DFT results

HSE06 on r2SCAN geometries gives an In atom (bonded to 5 O; 3.09 Å from the defect) at an O vacancy (charge 0; the missing O was bonded to 1 Ga and 2 Zn; nearest metals Ga at 1.5 Å, Zn at 1.7 Å, Zn at 2.8 Å, In at 3.1 Å and Ga at 3.6 Å) in a-InGaZnO4 (low density, 4.75 g/cc) (remark: such values missed their lab check, which had only other elements; a learned potential made the glass) a ¹¹⁵In nuclear quadrupole coupling constant (C_Q) of -129 MHz.
r2SCAN+rVV10 predicts that bis(ethylcyclopentadienyl)ruthenium adsorbed on a full inhibitor layer of (dimethylamino)trimethylsilane (bound by SiMe3(NMe2) + H* → SiC3H9* + C2H7N; 2.8 per nm²), less one molecule per cell, on amorphous SiO2 film surface with an areal OH density of 4.1/nm² (1.45 nm² cell) (remark: one patch of a glass that a learned potential made; the slab has a lower form) has a shortest ruthenium–hydrogen distance, from the molecule to an inhibitor of 3.10 Å, a height of the precursor Ru atom above the topmost heavy atom of the undisturbed layer of 1.3 Å and a Q_Bader(adsorbate) of 0.01 e.